Simulation summary

When Pd5Mg4Sb4 [P-43m, #215] is calculated with r2SCAN+rVV10, the magnetic moment per atom is 0.00 Bohr magnetons per atom.